Computed values

At the DFT-PBEsol level, silver at a Σ5 coincidence-site-lattice symmetric tilt boundary in fcc Cu, (210) plane and [001] tilt axis (with 1.17 solute atoms per square nanometre) (remark: the same calculation in r2SCAN missed its lab check) shows a strongest-binding-site segregation energy, relative to the most stable site in bulk Cu (negative if bound) of -0.57 eV.